Relaxed structures from a DFT study of interstitial Cu at the As core of the perfect 60° dislocation in GaAs (F-43m)

They can include metastable forms and reference structures, such as a clean host or a free molecule. Learned potentials proposed many of the starting structures, and made any amorphous part.

The defect in the dipole's cell (As288CuGa288, charge +1), relaxed in r2SCAN:
577
Lattice="18.9511 -19.7375 -0.8986 22.6495 19.7375 0.508 0 0 16.0337" pbc="T T T"
As 24.829 -0.435 -0.228
As 23.019 -3.712 0.013
Ga 18.343 -2.88 -0.002
Ga 25.324 -2.871 0.015
Ga 23.186 -6.176 0.142
As 16.102 -3.748 0.084
As 20.664 -16.867 0.205
Ga 23.056 -16.044 0.19
As 23.206 -13.573 0.231
As 25.617 -10.277 0.232
Ga 20.936 -9.458 0.223
As 20.88 -6.996 0.164
As 27.961 -6.913 0.211
Ga 16.273 -6.194 0.222
As 30.337 -3.432 0.19
Ga 16.135 -16.035 0.266
As 16.286 -13.58 0.326
Ga 25.566 -12.769 0.253
Ga 18.59 -12.743 0.265
As 18.631 -10.286 0.267
Ga 27.958 -9.428 0.278
Ga 30.302 -5.985 0.276
Ga 14.076 -9.482 0.386
As 14.017 -7.057 0.393
Ga 11.645 -3.041 0.443
As 11.792 -10.288 0.507
Ga 32.875 -2.735 0.496
As 11.177 -0.666 0.451
Ga 9.463 -6.361 0.61
As 7.16 -7.062 0.723
As 9.445 -3.965 0.706
As 40.403 -0.438 0.671
As 33.503 -0.317 0.739
Ga 35.913 0.448 0.693
As 36.472 2.869 0.836
Ga 5.161 -2.876 0.872
Ga 32.149 3.967 1.007
Ga 34.454 7.043 0.958
As 5.706 -0.451 1.072
Ga 1.166 0.44 1.056
Ga 8.103 0.395 1.127
As 29.913 3.109 1.14
As 32.142 6.356 1.058
As 8.853 2.769 1.171
Ga 27.572 7.068 1.239
Ga 29.821 10.268 1.162
Ga 11.396 3.481 1.288
As 11.333 6.022 1.262
Ga 13.673 6.938 1.333
As 13.667 9.455 1.28
As 27.528 9.487 1.256
Ga 22.981 10.277 1.35
Ga 25.329 13.579 1.336
Ga 25.457 3.739 1.413
As 18.423 6.156 1.413
As 25.324 6.183 1.353
Ga 20.728 6.983 1.406
As 20.678 9.443 1.377
Ga 16.012 10.277 1.352
As 23.026 12.733 1.379
As 16.063 12.763 1.357
Ga 18.422 13.558 1.399
As 25.492 16.033 1.415
As 16.278 2.842 1.476
As 23.222 2.857 1.506
Ga 18.579 3.692 1.498
As 18.607 16.021 1.461
Ga 20.976 16.862 1.471
As 14.458 -0.533 1.556
As 21.369 -0.444 1.75
Ga 16.693 0.393 1.672
Ga 23.626 0.419 1.732
As 28.279 -0.358 1.773
As 19.522 -3.719 2.025
Ga 21.799 -2.885 1.986
As 26.605 -3.656 2.065
Ga 14.932 -2.928 2.071
Ga 28.949 -2.77 2.122
Ga 30.274 0.904 2.064
Ga 19.552 -16.024 2.218
Ga 22.052 -12.744 2.238
As 22.101 -10.277 2.229
Ga 24.429 -9.458 2.227
As 17.425 -7.012 2.228
As 24.393 -6.981 2.163
Ga 19.705 -6.175 2.16
Ga 26.717 -6.135 2.19
As 17.212 -16.882 2.258
As 19.721 -13.566 2.262
Ga 15.192 -12.729 2.345
As 29.124 -10.312 2.299
Ga 17.491 -9.461 2.276
As 31.477 -6.884 2.31
As 15.207 -10.294 2.375
Ga 12.875 -6.275 2.418
As 12.754 -3.862 2.417
Ga 10.641 -9.518 2.53
Ga 33.853 -6.12 2.456
As 34.008 -3.636 2.507
As 10.611 -7.114 2.584
Ga 36.441 -2.86 2.571
As 36.96 -0.43 2.69
Ga 39.338 0.425 2.681
Ga 6.071 -6.219 2.751
Ga 8.447 -3.096 2.776
Ga 32.573 0.731 2.786
As 6.151 -3.787 2.851
Ga 35.475 3.79 2.86
As 35.551 6.212 2.94
As 2.263 -0.419 3.041
As 33.183 3.084 2.979
As 9.047 -0.731 3.097
Ga 4.642 0.429 3.074
As 5.214 2.856 3.108
Ga 31.007 7.109 3.086
As 30.972 9.51 3.143
Ga 7.652 3.635 3.159
Ga 28.772 3.9 3.163
As 7.769 6.12 3.17
As 28.729 6.307 3.225
Ga 10.147 6.9 3.244
As 12.686 2.712 3.323
As 24.119 9.452 3.346
Ga 12.493 10.325 3.263
Ga 26.4 10.299 3.275
As 26.424 12.734 3.323
Ga 13.15 0.24 3.438
As 26.609 2.911 3.422
Ga 15.008 3.645 3.433
As 14.893 6.129 3.36
As 21.896 6.158 3.414
Ga 17.222 6.971 3.401
Ga 24.174 7.004 3.361
As 17.188 9.446 3.363
Ga 19.517 10.265 3.381
As 19.572 12.729 3.398
Ga 21.9 13.562 3.392
Ga 24.423 16.885 3.435
As 19.782 2.857 3.526
Ga 22.055 3.703 3.495
As 22.089 16.02 3.457
As 17.908 -0.446 3.721
Ga 20.17 0.41 3.714
Ga 27.05 0.496 3.724
As 24.829 -0.435 3.779
As 23.018 -3.713 4.022
Ga 18.34 -2.881 4.007
Ga 25.323 -2.871 4.024
As 16.101 -3.751 4.094
As 20.653 -16.864 4.218
Ga 23.031 -16.031 4.217
As 23.199 -13.565 4.247
As 25.613 -10.275 4.244
Ga 20.937 -9.461 4.233
As 20.879 -6.998 4.173
As 27.96 -6.92 4.217
Ga 16.272 -6.194 4.232
Ga 23.185 -6.177 4.152
As 30.335 -3.435 4.198
Ga 16.137 -16.033 4.277
As 16.286 -13.578 4.337
Ga 25.559 -12.764 4.268
Ga 18.591 -12.742 4.276
As 18.63 -10.285 4.278
Ga 27.957 -9.438 4.284
Ga 30.3 -5.99 4.282
Ga 14.076 -9.483 4.396
As 14.017 -7.061 4.404
Ga 11.641 -3.013 4.434
As 11.137 -0.637 4.401
As 11.791 -10.287 4.51
Ga 32.87 -2.737 4.503
Ga 9.473 -6.376 4.62
As 7.163 -7.059 4.728
As 9.469 -3.991 4.731
As 40.42 -0.437 4.669
As 33.497 -0.317 4.748
Ga 35.905 0.45 4.702
As 36.473 2.87 4.845
Ga 5.156 -2.867 4.879
Ga 32.15 3.966 5.014
Ga 34.453 7.043 4.964
As 5.698 -0.45 5.079
Ga 8.117 0.332 5.068
Ga 1.191 0.438 5.051
As 29.914 3.107 5.148
As 32.143 6.354 5.066
As 8.83 2.739 5.152
Ga 27.573 7.069 5.246
Ga 29.82 10.271 5.168
Ga 11.364 3.46 5.28
As 11.326 6.007 5.265
Ga 13.664 6.929 5.339
As 13.664 9.448 5.286
As 27.529 9.489 5.262
Ga 25.329 13.581 5.344
Ga 25.459 3.74 5.42
As 18.419 6.154 5.418
As 25.326 6.184 5.36
Ga 20.725 6.983 5.412
As 20.676 9.443 5.384
Ga 16.009 10.274 5.358
Ga 22.98 10.278 5.357
As 23.026 12.734 5.386
As 16.064 12.761 5.363
Ga 18.424 13.557 5.404
As 25.492 16.034 5.423
As 16.269 2.839 5.475
As 23.225 2.857 5.513
Ga 18.573 3.689 5.502
As 18.614 16.021 5.465
Ga 20.987 16.863 5.471
As 14.451 -0.539 5.559
Ga 16.684 0.391 5.675
Ga 23.63 0.419 5.741
As 21.375 -0.443 5.757
As 28.279 -0.359 5.781
As 19.521 -3.719 6.034
Ga 21.799 -2.885 5.996
As 26.605 -3.658 6.072
Ga 14.932 -2.926 6.08
Ga 28.949 -2.771 6.13
Ga 30.273 0.903 6.078
Ga 19.552 -16.026 6.235
As 22.101 -10.278 6.242
Ga 24.43 -9.46 6.24
As 17.422 -7.009 6.24
As 24.393 -6.983 6.174
Ga 19.704 -6.175 6.169
Ga 26.717 -6.137 6.196
As 17.213 -16.884 6.268
As 19.721 -13.567 6.274
Ga 22.052 -12.746 6.257
As 29.124 -10.317 6.306
Ga 17.489 -9.458 6.287
As 31.477 -6.885 6.316
Ga 15.191 -12.727 6.356
As 15.205 -10.291 6.388
Ga 12.871 -6.265 6.422
As 12.749 -3.85 6.415
Ga 10.645 -9.53 6.539
Ga 33.853 -6.121 6.461
As 34.008 -3.636 6.511
As 10.617 -7.132 6.593
Ga 36.441 -2.861 6.573
As 36.961 -0.43 6.691
Ga 39.341 0.423 6.678
Ga 6.07 -6.223 6.754
Ga 8.444 -3.107 6.771
Ga 32.573 0.732 6.798
As 6.147 -3.792 6.854
Ga 35.474 3.792 6.868
As 35.549 6.215 6.949
As 33.183 3.085 6.988
As 9.035 -0.74 7.08
As 2.253 -0.422 7.051
Ga 4.628 0.426 7.076
As 5.212 2.85 7.117
Ga 7.654 3.618 7.144
Ga 31.006 7.107 7.093
As 30.972 9.508 7.148
Ga 28.772 3.899 7.17
As 7.77 6.107 7.176
As 28.728 6.305 7.232
Ga 10.147 6.893 7.246
As 12.688 2.715 7.319
Ga 12.493 10.323 7.268
Ga 26.399 10.297 7.282
As 26.423 12.732 7.331
Ga 13.141 0.247 7.431
As 26.608 2.91 7.43
Ga 15.011 3.646 7.435
As 14.894 6.129 7.366
As 21.896 6.158 7.419
Ga 17.223 6.971 7.408
Ga 24.174 7.003 7.367
As 17.187 9.446 7.37
As 24.119 9.451 7.353
Ga 19.516 10.264 7.388
As 19.57 12.729 7.405
Ga 21.898 13.561 7.399
Ga 24.418 16.882 7.442
As 19.785 2.858 7.528
Ga 22.058 3.704 7.5
As 22.085 16.019 7.464
As 17.917 -0.444 7.719
Ga 20.177 0.412 7.719
Ga 27.05 0.495 7.733
As 24.829 -0.436 7.789
As 23.019 -3.712 8.03
Ga 18.34 -2.879 8.016
Ga 25.324 -2.872 8.032
As 16.096 -3.742 8.108
As 20.662 -16.872 8.231
Ga 23.054 -16.049 8.242
Ga 20.935 -9.458 8.242
As 20.879 -6.996 8.182
As 27.96 -6.918 8.224
Ga 16.269 -6.187 8.244
Ga 23.185 -6.176 8.16
As 30.337 -3.433 8.205
Ga 16.135 -16.036 8.285
As 16.285 -13.581 8.345
As 23.206 -13.578 8.263
Ga 25.568 -12.78 8.281
Ga 18.589 -12.743 8.285
As 18.63 -10.286 8.286
As 25.618 -10.286 8.255
Ga 27.958 -9.434 8.288
Ga 30.302 -5.987 8.288
Ga 14.073 -9.475 8.407
As 14.012 -7.047 8.413
Ga 11.631 -3.008 8.43
As 11.12 -0.634 8.378
As 11.791 -10.287 8.524
Ga 32.875 -2.736 8.51
Ga 9.47 -6.396 8.621
As 7.157 -7.068 8.732
As 9.467 -4.012 8.721
As 40.402 -0.44 8.672
Ga 35.914 0.448 8.709
As 33.504 -0.317 8.756
Ga 5.149 -2.887 8.883
As 36.471 2.87 8.853
Ga 8.072 0.329 9.03
Ga 32.149 3.968 9.023
Ga 34.454 7.043 8.976
As 5.672 -0.465 9.082
Ga 1.165 0.436 9.053
As 8.848 2.717 9.137
As 32.142 6.356 9.075
As 29.913 3.109 9.158
Ga 29.818 10.263 9.174
Ga 11.384 3.466 9.278
As 11.333 6.011 9.273
Ga 13.673 6.935 9.346
Ga 27.571 7.065 9.253
As 13.666 9.452 9.293
As 27.526 9.483 9.269
Ga 25.457 3.737 9.428
As 18.426 6.158 9.423
As 25.323 6.181 9.368
Ga 20.73 6.984 9.418
As 20.677 9.443 9.391
Ga 16.012 10.276 9.365
Ga 22.98 10.275 9.365
As 23.022 12.731 9.393
As 16.062 12.762 9.37
Ga 18.421 13.557 9.41
Ga 25.324 13.575 9.352
As 25.482 16.026 9.43
As 16.285 2.846 9.476
As 23.222 2.857 9.521
Ga 18.586 3.694 9.506
As 18.606 16.02 9.47
Ga 20.974 16.86 9.473
As 14.468 -0.519 9.554
Ga 16.707 0.396 9.672
Ga 23.628 0.419 9.75
As 21.371 -0.443 9.767
As 28.28 -0.358 9.79
As 19.524 -3.718 10.041
Ga 21.801 -2.884 10.003
As 26.607 -3.657 10.081
Ga 14.934 -2.91 10.098
Ga 28.951 -2.77 10.138
Ga 30.275 0.903 10.082
Ga 19.552 -16.029 10.24
As 22.102 -10.276 10.248
Ga 24.431 -9.459 10.245
As 17.424 -7.011 10.245
As 24.394 -6.982 10.18
Ga 19.705 -6.174 10.178
Ga 26.719 -6.136 10.204
As 17.212 -16.885 10.276
As 19.721 -13.569 10.281
Ga 22.051 -12.743 10.261
As 29.128 -10.302 10.311
Ga 17.49 -9.46 10.294
As 31.479 -6.877 10.324
Ga 15.19 -12.729 10.363
As 15.205 -10.292 10.393
Ga 12.867 -6.254 10.434
As 12.741 -3.826 10.425
Ga 33.858 -6.115 10.47
As 34.012 -3.633 10.521
Ga 10.645 -9.525 10.551
As 10.614 -7.123 10.606
Ga 36.446 -2.859 10.584
Ga 8.416 -3.169 10.75
As 36.966 -0.429 10.702
Ga 39.347 0.421 10.693
Ga 6.059 -6.238 10.757
Ga 32.575 0.731 10.804
As 6.107 -3.814 10.874
Ga 35.473 3.79 10.878
As 2.223 -0.428 11.044
As 33.182 3.085 10.996
As 35.549 6.213 10.959
As 8.93 -0.773 11.053
Ga 4.603 0.389 11.087
As 5.243 2.813 11.144
Ga 7.696 3.585 11.13
Ga 31.006 7.11 11.102
Ga 28.771 3.901 11.18
As 7.789 6.089 11.193
As 28.728 6.307 11.241
Ga 10.161 6.915 11.249
As 30.971 9.512 11.158
As 12.725 2.794 11.348
Ga 12.5 10.334 11.274
Ga 26.394 10.286 11.288
As 26.411 12.717 11.339
As 26.608 2.911 11.439
Ga 15.059 3.678 11.44
As 14.913 6.155 11.374
As 21.893 6.155 11.429
Ga 17.24 6.983 11.413
Ga 24.171 6.998 11.376
As 24.113 9.444 11.362
As 17.193 9.456 11.379
Ga 19.52 10.267 11.395
As 19.567 12.73 11.412
Ga 21.892 13.558 11.405
Ga 24.394 16.877 11.441
Ga 13.315 0.381 11.466
As 19.781 2.858 11.539
Ga 22.055 3.701 11.51
As 22.067 16.016 11.466
As 17.907 -0.443 11.734
Ga 20.171 0.412 11.731
Ga 27.05 0.496 11.742
As 24.83 -0.435 11.797
As 23.02 -3.712 12.038
Ga 18.347 -2.877 12.023
Ga 25.325 -2.871 12.04
As 11.206 -0.699 12.018
As 16.107 -3.75 12.107
As 20.665 -16.87 12.234
Ga 23.052 -16.042 12.232
Ga 20.936 -9.458 12.249
As 20.88 -6.996 12.189
As 27.962 -6.917 12.233
Ga 16.273 -6.196 12.25
Ga 23.187 -6.176 12.167
As 30.337 -3.433 12.215
Ga 16.135 -16.036 12.293
As 23.206 -13.573 12.263
Ga 25.566 -12.775 12.28
Ga 18.59 -12.743 12.291
As 18.631 -10.287 12.292
As 25.618 -10.282 12.258
Ga 27.96 -9.434 12.299
Ga 30.303 -5.987 12.299
As 16.285 -13.581 12.352
Ga 14.074 -9.48 12.411
As 14.014 -7.053 12.414
As 11.791 -10.287 12.534
Ga 11.625 -3.094 12.487
Ga 32.875 -2.736 12.52
Ga 9.468 -6.397 12.641
As 7.154 -7.062 12.743
As 9.437 -4 12.736
As 40.417 -0.438 12.689
Ga 35.912 0.447 12.719
As 33.503 -0.317 12.764
Ga 5 -2.972 12.892
As 36.471 2.869 12.862
Cu 7.713 -0.693 13.017
Ga 32.149 3.967 13.032
Ga 34.453 7.042 12.984
As 5.454 -0.618 13.096
Ga 1.186 0.435 13.071
As 32.141 6.356 13.084
As 9.08 2.977 13.182
As 29.913 3.109 13.166
Ga 29.818 10.267 13.185
Ga 9.685 0.654 13.307
Ga 11.52 3.674 13.327
As 11.401 6.149 13.288
Ga 27.571 7.067 13.263
As 13.692 9.5 13.304
As 27.526 9.486 13.279
Ga 25.457 3.739 13.437
As 18.419 6.153 13.436
As 25.323 6.182 13.377
Ga 13.729 7.005 13.361
Ga 20.723 6.975 13.43
As 20.665 9.432 13.401
Ga 16.032 10.302 13.376
Ga 22.966 10.255 13.375
As 22.992 12.702 13.403
As 16.074 12.781 13.38
Ga 25.286 13.522 13.36
Ga 18.431 13.567 13.422
As 25.38 15.954 13.44
As 16.278 2.848 13.497
As 23.222 2.857 13.53
Ga 18.582 3.691 13.522
As 18.616 16.028 13.483
Ga 20.986 16.864 13.49
As 14.443 -0.52 13.59
Ga 16.693 0.4 13.69
As 21.371 -0.443 13.775
As 28.279 -0.358 13.799
Ga 23.628 0.419 13.758
As 19.524 -3.718 14.05
Ga 21.802 -2.884 14.012
As 26.607 -3.657 14.089
Ga 14.944 -2.928 14.088
Ga 28.951 -2.77 14.147
Ga 30.274 0.904 14.093
Ga 19.552 -16.028 14.245
As 24.395 -6.982 14.187
Ga 19.706 -6.174 14.185
Ga 26.719 -6.136 14.213
As 17.213 -16.884 14.283
As 19.721 -13.568 14.287
Ga 22.052 -12.742 14.266
As 22.102 -10.276 14.255
As 29.128 -10.295 14.328
Ga 17.491 -9.461 14.301
Ga 24.431 -9.459 14.251
As 17.426 -7.013 14.253
As 31.48 -6.875 14.336
Ga 15.191 -12.729 14.37
As 15.206 -10.293 14.399
Ga 12.873 -6.275 14.439
Ga 33.858 -6.114 14.482
As 12.764 -3.851 14.455
As 34.012 -3.632 14.532
Ga 10.644 -9.525 14.561
As 10.613 -7.122 14.621
Ga 36.446 -2.859 14.595
As 36.966 -0.429 14.712
Ga 39.347 0.422 14.702
Ga 6.068 -6.232 14.778
Ga 8.41 -3.107 14.761
Ga 32.575 0.731 14.813
As 6.113 -3.801 14.859
Ga 35.473 3.79 14.886
As 33.182 3.085 15.004
As 35.549 6.213 14.967
As 2.225 -0.422 15.087
Ga 4.608 0.401 15.11
As 5.248 2.824 15.114
Ga 31.006 7.11 15.111
As 9.053 -0.713 15.213
Ga 7.704 3.615 15.19
Ga 28.771 3.901 15.188
As 7.786 6.111 15.187
As 30.971 9.512 15.168
As 28.728 6.307 15.25
Ga 10.16 6.924 15.277
Ga 12.501 10.337 15.29
Ga 26.398 10.292 15.302
As 26.418 12.726 15.348
As 12.709 2.743 15.355
As 26.608 2.911 15.448
As 14.907 6.141 15.389
As 21.894 6.156 15.439
Ga 17.232 6.976 15.43
Ga 24.172 7 15.387
As 24.116 9.447 15.371
As 17.191 9.452 15.39
Ga 19.518 10.265 15.408
As 19.567 12.729 15.425
Ga 21.893 13.558 15.422
Ga 13.157 0.257 15.487
Ga 15.032 3.654 15.468
Ga 22.055 3.702 15.52
As 22.07 16.017 15.491
Ga 24.397 16.88 15.472
As 19.782 2.858 15.551
As 17.903 -0.444 15.744
Ga 20.168 0.41 15.737
Ga 27.049 0.496 15.75
